* SiC (polytype 3C, space group F-43m, dopant Te, C-site dopant occupancy 6.25%, concentration 3.0×10²¹ cm⁻³), non-SOC calculation, ordered array of neutral impurities, host at its undoped r2SCAN lattice constants: r²SCAN (remark: not checked against measurements) valence-band shift ΔEv relative to the undoped crystal, aligned at the host cores 0.172 eV, unfolded spectral weight of the valence band maximum 77 %, VBM weight on Te 21 %, EC(doped) − EC(undoped) with the host cores aligned -0.395 eV, Bloch spectral weight of the CB edge 96 %, projection of the CBM state onto Te 7.3 %
* polar o-phase (Pca21) HfO2 (010) film with 8 layers of metal ions and vacuum on both sides, unpassivated film, lattice optimized in the film plane, pre-relaxation areas, c is the polar axis: r²SCAN+rVV10 (remark: not checked against measurements) average cation Bader charge in cation layer 1 from the surface (averaged over both surfaces) 2.57 e, average cation Bader charge in cation layer 2 from the surface (averaged over both surfaces) 2.65 e, average cation Bader charge in cation layer 3 from the surface (averaged over both surfaces) 2.66 e, average cation Bader charge in cation layer 4 from the surface (averaged over both surfaces) 2.66 e